Calculated properties

With r²SCAN, we obtain for Ni4 Pd1 Ta1 Te2 (I4/mmm, #139) a D_calc of 9.09 g/cm³, an atomisation energy per atom of 4.67 eV per atom and a D(E_F) of 0.521 per eV per atom.
With r²SCAN, we obtain for Au4 Ge3 P5 (Pc, #7) a D_calc of 8.14 g/cm³, an atomisation energy per atom of 3.66 eV per atom and a D(E_F) of 0.141 per eV per atom.
With r²SCAN+rVV10, we obtain for tin dioxide (P2_1/c, #14) a D_calc of 7.02 g/cm³, an energy above the convex hull of competing phases of 11 meV atom⁻¹ and an atomisation energy per atom of 5.00 eV per atom. Measurements on SnO2 (cassiterite (rutile type), P42/mnm) find a density of 6.8 g/cm³. Measurements on SnO2 (tetragonal, P42/mnm) find a cohesive energy of 4.7372 eV per atom (0 K).
With r²SCAN+rVV10, we obtain for Na9Al3Sb2As4 (Ibam) a D_calc of 3.06 g/cm³, an energy above the convex hull of competing phases of 9 meV atom⁻¹ and an atomisation energy per atom of 2.77 eV per atom.
Calculations on Se3 Sn1 Zr1 (R-3, #148) with rev-vdW-DF2 yield a D_calc of 5.35 g/cm³ and an energy above the convex hull of competing phases of 90 meV atom⁻¹.
Calculations on As28 K1 Sc32 Te8 (P-6m2, #187) with r²SCAN+rVV10 yield a D_calc of 4.75 g/cm³, an energy above the convex hull of competing phases of 43 meV atom⁻¹, an atomisation energy per atom of 5.01 eV per atom and a D(E_F) of 0.15 per eV per atom.
With r²SCAN+rVV10, we obtain for ordered Ge0.4Si0.6 (P4_12_12, #92) a D_calc of 3.58 g/cm³, an energy above the convex hull of competing phases of 48 meV atom⁻¹ and an atomisation energy per atom of 4.47 eV per atom.
Calculations on Er3 Ni1 Rh1 Si4 (P-6, #174) with r²SCAN+rVV10 yield a D_calc of 7.90 g/cm³, an energy above the convex hull of competing phases of 59 meV atom⁻¹ and a D(E_F) of 0.50 per eV per atom.
Calculations on 2H-niobium diselenide (P6_3/mmc, #194) with r²SCAN+rVV10 yield a D_calc of 6.22 g/cm³, an energy above the convex hull of competing phases of -48 meV atom⁻¹, an atomisation energy per atom of 5.07 eV per atom and a D(E_F) of 0.33 per eV per atom. Experiment gives NbSe2 (P63/mmc) a density of 6.25 g/cm³.
Calculations on Zn7Ge(SH)8Cl8 (P1) with r²SCAN yield a D_calc of 2.70 g/cm³, an energy above the convex hull of competing phases of 21 meV atom⁻¹ and an atomisation energy per atom of 2.86 eV per atom.
With GGA-PBEsol, we obtain for In3 Pd4 Sn1 (R3, #146) a D_calc of 10.48 g/cm³, an energy above the convex hull of competing phases of -1 meV atom⁻¹ and a D(E_F) of 0.19 per eV per atom.
Calculations on Cu1 O4 V1 (Imma, #74) with r²SCAN+U yield a D_calc of 4.54 g/cm³ and an energy above the convex hull of competing phases of 79 meV atom⁻¹.